{"formula": "Ga4As3P", "sg": "#8", "case": "-1% biaxial strain parallel to (001)", "xc": "GFN1-xTB (tight binding)", "volume [Å³ per atom]": 23.3}
{"formula": "Fe7Ru", "sg": "Im-3m", "xc": "SevenNet-l3i5 (machine-learned potential)", "isotropic shear modulus μ (Hill approximation) [GPa]": 57.32, "E_Hill [GPa]": 151.0, "C11 [GPa]": 163.6, "C12 [GPa]": 124.8, "C44 [GPa]": 113.7}